Calculated properties

Q: What does PBEsol give for HfO2: monoclinic HfO2 with 2 Al added, and 2 Hf and 1 O removed, structure a618ba?
A: The energy from the start is -0.68 eV.

Task: estimate the PBEsol result for BaHfN₂ (P4/nmm).
Answer: volume 17.5 Å³ per atom